First-principles data

Sc3PTe2 in C2/m was studied in DFT (r2SCAN), where its interband imaginary permittivity ε″ at 3 eV equals 7.7 and its interband imaginary permittivity ε″ at 5 eV equals 9.4.

SrPd12B6 in R-3m was studied in DFT (r2SCAN), where its 4d orbital population per Pd atom (occupied states) equals 9.2, its normalized first moment of the occupied Pd 4d projected density of states about EF equals -3.67 eV, its 2p orbital population per B atom (occupied states) equals 2.3 and its normalized first moment of the occupied B 2p projected density of states about EF equals -4.49 eV.

HoBiCd2O6 in R3 was studied in DFT (r2SCAN), where its electron effective mass m* equals 0.29 m₀.

Within DFT (r2SCAN), rhombohedral Rh3Pb2S2 in R-3m, no. 166 is found to have an unscreened Drude plasma energy of 2.76 eV, a minimum unscreened ħω_p over polarizations of 2.64 eV, a lowest plasmon energy ħω_pl of 18.26 eV, a LSPR quality factor −ε′/ε″ (λ = 633 nm) of 0.08, a solar absorptance at zero transmittance of 48 % and a visible transmittance T_vis at a film thickness of 10 nm of 34 %.